Calculated properties

## iron-doped wurtzite AlN (8.33% of cation sites), stress-free, Al44Fe4N48 SQS supercell, one configuration
r2SCAN+rVV10 results
static dielectric constant perpendicular to c at fixed strain: 8.26
static dielectric constant parallel to c at constant strain, ε∥^S: 9.77

## wurtzite Zn0.67Mg0.33O in which Na replaces 8.33% of the cations and 4.17% of the O sites are left vacant for charge compensation, stress-free, Zn28Mg16Na4O46 SQS supercell, one configuration
DFT (PBEsol) results
remark: not checked against measurements
static dielectric constant perpendicular to c at fixed strain: 8.01
static dielectric constant parallel to c at constant strain, ε∥^S: 9.00

## wurtzite-structure Zn0.67Mg0.33O with 4.17% cation-site occupancy by lanthanum and 2.08% charge-compensating metal-site vacancies, stress-free, Zn29Mg16La2O48 SQS supercell, one configuration
DFT (LDA) results
remark: not checked against measurements
static dielectric constant perpendicular to c at fixed strain: 8.14
static dielectric constant parallel to c at constant strain, ε∥^S: 10.11

## (Li, Zr)-codoped w-GaN with Li on 8.33% and Zr on 16.7% of cation sites, stress-free, Ga36Zr8Li4N48 SQS supercell, one configuration
r2SCAN+rVV10 results
remark: not checked against measurements
static dielectric constant perpendicular to c at fixed strain: 11.00
static dielectric constant parallel to c at constant strain, ε∥^S: 13.45

## wurtzite Zn0.67Mg0.33O with S on 8.33% of the anion sites, stress-free, one quasi-random Zn32Mg16O44S4 cell
r2SCAN+rVV10 results
remark: not checked against measurements
static dielectric constant perpendicular to c at fixed strain: 7.56
static dielectric constant parallel to c at constant strain, ε∥^S: 8.62